the reaction Si3H8* → SiH3SiH2SiH2* + H* on Si-terminated IrSi(011) (axes b < a < c) precovered with 8.9 Cl per nm², 1.57 nm² cell
functional: harmonic transition-state theory on RPBE//rev-vdW-DF2
remark: the saddle has no imaginary mode on a rigid slab; DFT didn't follow the whole path; the reactant is unbound in this method, so this means little
log10 k_f(200 °C) in s⁻¹: -1.8
log10 k_f(300 °C) in s⁻¹: 0.3
log10 k_f(400 °C) in s⁻¹: 1.8

the reaction CH2CH* → C2H2* + H* on Co/Si-terminated CoSi2(110)
functional: harmonic transition-state theory on r2SCAN+rVV10//rev-vdW-DF2
remark: the same calculation in rev-vdW-DF2 missed its lab check on barriers
log10 k_f(200 °C) in s⁻¹: 7.3
log10 k_f(300 °C) in s⁻¹: 8.2
log10 k_f(400 °C) in s⁻¹: 8.9
log10 of the reverse reaction rate per site in s⁻¹ at unit coverages and 300 °C: 6.6

the reaction CH2NH* → CHNH* + H* on Al/Cu-terminated θ-CuAl2(101)
functional: harmonic transition-state theory on optB88-vdW//rev-vdW-DF2
remark: the same calculation in rev-vdW-DF2 missed its lab check on barriers
log10 k_f(200 °C) in s⁻¹: 2.2
log10 k_f(300 °C) in s⁻¹: 4.2
log10 k_f(400 °C) in s⁻¹: 5.7
log10 of the reverse reaction rate per site in s⁻¹ at unit coverages and 300 °C: 6.8
log10 of the reaction probability per incident gas molecule at 300 °C: -0.1

CH3C–H bond-breaking step CH3CH* → CH3C* + H* on Al-terminated D023-ZrAl3(110)
functional: harmonic transition-state theory on RPBE//rev-vdW-DF2
log10 k_f(200 °C) in s⁻¹: 0.3
log10 k_f(300 °C) in s⁻¹: 2.6
log10 k_f(400 °C) in s⁻¹: 4.2
log10 of the reverse reaction rate per site in s⁻¹ at unit coverages and 300 °C: 7.5